First-principles data

Calculations on HgBe4Te5 (I-4m2) with G0W0 from r2SCAN (with r2SCAN's spin-orbit coupling added) yield a calculated least direct gap by G0W0 with spin-orbit coupling of 2.35 eV and a calculated excess of the least direct gap over the band gap by G0W0 with spin-orbit coupling of 0.32 eV.
Calculations on MnHg8P14S (Cm) with r2SCAN+rVV10 yield a shear modulus of 16 GPa and a Young's modulus of 41 GPa.
Calculations on La3AgSnS7 (P63) with HSE06 yield a calculated band gap of 2.97 eV.
Calculations on Na3Zn4InF12 (Im-3) with r2SCAN+rVV10 yield a magnetic moment of 0.00 μB per atom.